At the r²SCAN-D4//rev-vdW-DF2 level, solid Ba(C11H14F6NO3)2 (C11H14F6NO3 has SMILES CCOCCOCCN=C(C=C([O-])C(F)(F)F)C(F)(F)F) (crystal of discrete molecules, P21, 4 f.u. per primitive cell) (remark: the same calculation in rev-vdW-DF2 missed its lab check on differences between like compounds) shows a sublimation energy excluding zero-point and thermal contributions of 173.0 kJ mol⁻¹, an estimated sublimation enthalpy ΔH_sub at 298 K (static ΔE_sub − 2RT) of 168.0 kJ mol⁻¹ and a ΔE_disp (D4 part of the static sublimation energy) of 100.6 kJ mol⁻¹.
At the PBE0-D4//rev-vdW-DF2 level, solid Zr(C5H9N2)4 (C5H9N2 has SMILES CC(=N)C=C(C)[NH-]) (molecular solid crystallizing in P21/c, primitive cell containing 8 formula units) (remark: the same calculation in rev-vdW-DF2 missed its lab check on differences between like compounds) shows a sublimation energy excluding zero-point and thermal contributions of 143.7 kJ mol⁻¹, an estimated sublimation enthalpy ΔH_sub at 298 K (static ΔE_sub − 2RT) of 138.7 kJ mol⁻¹ and a ΔE_disp (D4 part of the static sublimation energy) of 165.0 kJ mol⁻¹.
According to rev-vdW-DF2, solid Pb(C11H21Si2)2 (C11H21Si2 has SMILES C[Si](C)(C)c1cc[c-]([Si](C)(C)C)c1) (molecular crystal, space group P21/c, 4 formula units per primitive cell) (remark: this method missed its lab check on differences between like compounds; this functional's sublimation energies depend on the pseudopotentials) has a sublimation energy excluding zero-point and thermal contributions of 149.7 kJ mol⁻¹, an estimated sublimation enthalpy ΔH_sub at 298 K (static ΔE_sub − 2RT) of 144.8 kJ mol⁻¹, a ΔE (crystal → unrelaxed gas-phase molecules) of 154.9 kJ mol⁻¹ and a ΔE_intra (crystal conformation → relaxed gas-phase conformation) of -5.1 kJ mol⁻¹.
According to r²SCAN+rVV10//rev-vdW-DF2, solid Cr(C11H11)2 (C11H11 has SMILES Cc1ccc(C)[c-]2cccc12) (molecular crystal, Cc (No. 9), 4 formula units in the primitive cell) (remark: the same calculation in rev-vdW-DF2 missed its lab check on differences between like compounds) has a sublimation energy excluding zero-point and thermal contributions of 130.9 kJ mol⁻¹ and an estimated sublimation enthalpy ΔH_sub at 298 K (static ΔE_sub − 2RT) of 126.0 kJ mol⁻¹.
According to r²SCAN-D4//rev-vdW-DF2, solid V(S2CNEt2)2O (molecular solid crystallizing in P21/c, primitive cell containing 4 formula units) (remark: the same calculation in rev-vdW-DF2 missed its lab check on differences between like compounds) has a sublimation energy excluding zero-point and thermal contributions of 159.8 kJ mol⁻¹, an estimated sublimation enthalpy ΔH_sub at 298 K (static ΔE_sub − 2RT) of 154.9 kJ mol⁻¹ and a ΔE_disp (D4 part of the static sublimation energy) of 83.8 kJ mol⁻¹.
At the r²SCAN+rVV10//rev-vdW-DF2 level, solid Tm(C17H29)2(BH4) (C17H29 has SMILES CC(C)(C)c1cc(C(C)(C)C)[c-](C(C)(C)C)c1) (molecular solid crystallizing in C2/c, primitive cell containing 2 formula units) (remark: the same calculation in rev-vdW-DF2 missed its lab check on differences between like compounds) shows a sublimation energy excluding zero-point and thermal contributions of 165.5 kJ mol⁻¹ and an estimated sublimation enthalpy ΔH_sub at 298 K (static ΔE_sub − 2RT) of 160.5 kJ mol⁻¹.
According to rev-vdW-DF2, solid Fe(C10H14N)2 (C10H14N has SMILES c1cc[c-](CN2CCCC2)c1) (molecular crystal, space group Pbcn, 4 formula units per primitive cell) (remark: this method missed its lab check on differences between like compounds; this functional's sublimation energies depend on the pseudopotentials) has a sublimation energy excluding zero-point and thermal contributions of 154.3 kJ mol⁻¹, an estimated sublimation enthalpy ΔH_sub at 298 K (static ΔE_sub − 2RT) of 149.3 kJ mol⁻¹, a ΔE (crystal → unrelaxed gas-phase molecules) of 159.4 kJ mol⁻¹ and a ΔE_intra (crystal conformation → relaxed gas-phase conformation) of -5.1 kJ mol⁻¹.
At the r²SCAN-D4//rev-vdW-DF2 level, solid Ga(C13H30N3S)(Me)2 (C13H30N3S has SMILES CC(C)(C)N=S(C)(=NC(C)(C)C)[N-]C(C)(C)C) (hypothetical P21/c molecular crystal with the packing of its Al counterpart, primitive cell with Z = 8, disorder represented by an ordered model) (remark: the same calculation in rev-vdW-DF2 missed its lab check on differences between like compounds) shows a sublimation energy excluding zero-point and thermal contributions of 99.4 kJ mol⁻¹, an estimated sublimation enthalpy ΔH_sub at 298 K (static ΔE_sub − 2RT) of 94.5 kJ mol⁻¹ and a ΔE_disp (D4 part of the static sublimation energy) of 69.3 kJ mol⁻¹.
According to PBE0-D4//rev-vdW-DF2, solid C6H18AsCl2NSi2 (SMILES C[Si](C)(C)N([As](Cl)Cl)[Si](C)(C)C) (molecular crystal, space group P-1, 2 formula units per primitive cell) (remark: the same calculation in rev-vdW-DF2 missed its lab check on differences between like compounds) has a sublimation energy excluding zero-point and thermal contributions of 88.0 kJ mol⁻¹, a ΔH_subl at T = 298 K of 84.4 kJ mol⁻¹ and a ΔE_disp (D4 part of the static sublimation energy) of 95.5 kJ mol⁻¹.
At the r²SCAN-D4//rev-vdW-DF2 level, solid CB4F6O (SMILES [O+]#C[B-](B(F)F)(B(F)F)B(F)F) (molecular solid crystallizing in P21/c, primitive cell containing 8 formula units) (remark: the same calculation in rev-vdW-DF2 missed its lab check on differences between like compounds) shows a sublimation energy excluding zero-point and thermal contributions of 77.7 kJ mol⁻¹, a ΔH_subl at T = 298 K of 73.1 kJ mol⁻¹ and a ΔE_disp (D4 part of the static sublimation energy) of 28.5 kJ mol⁻¹.
At the rev-vdW-DF2 level, the reaction Mn2(C8H20O4Sb)4(cr) = Mn2(C8H20O4Sb)4(g) (crystalline molecular solid, P-1 symmetry, primitive-cell Z = 1) (remark: this method missed its lab check on differences between like compounds; this functional's sublimation energies depend on the pseudopotentials) shows a sublimation energy excluding zero-point and thermal contributions of 260.4 kJ mol⁻¹, an estimated sublimation enthalpy ΔH_sub at 298 K (static ΔE_sub − 2RT) of 255.4 kJ mol⁻¹, a ΔE (crystal → unrelaxed gas-phase molecules) of 266.6 kJ mol⁻¹ and a ΔE_intra (crystal conformation → relaxed gas-phase conformation) of -6.3 kJ mol⁻¹.